Within DFT (r2SCAN), GaAs (F-43m) with Hf on 1.56% of the Ga sites (3.4×10²⁰ cm⁻³) (periodic array of neutral dopants, at the undoped r2SCAN lattice, site symmetry -43m) (remark: not checked against measurements) is found to have an avg. NN bond length at the Hf atom of 2.564 Å, a deviation of the hafnium position from the ideal site of 0.00 Å, a magnetic moment per impurity atom of 0.87 μ_B and a mean nearest-neighbour distance at the substitution site in the pristine host of 2.454 Å.